Calculated properties

InGaZnO₄ with an amorphous structure, reaction Ga-O + NH3 → Ga-NH2 + H-O of one molecule with one Ga-O bond, at one 1.84 Å bond picked as typical, with the attacked Ga bonded to 4 O, and the leaving O to 2 Ga and 1 Zn at angles of 118° and 122° to the bond, at the transition state by r2SCAN+rVV10 (remark: a learned potential made the glass; other bonds change too; the attacked bond doesn't fully break) → interatomic distance from the attacked Ga center to the leaving-group O 1.94 Å, distance between the attacked Ga and the N of the molecule 2.31 Å, interatomic distance between the reacting molecule's N and the migrating H 1.80 Å, d(O_leaving–H_transferred) 1.01 Å